Calculated properties

compound	symmetry	case	functional	defect formation enthalpy ΔH_f [eV]
TiNbZn4	F-43m	neutral B interstitial, 24-atom cell, from the pure elements	r2SCAN+SOC	1.2
PdZrWSe6	-	neutral V_Se defect (site 2 of 6) in a sheet, 27-atom cell, from the pure elements	DFT-PBEsol	1.9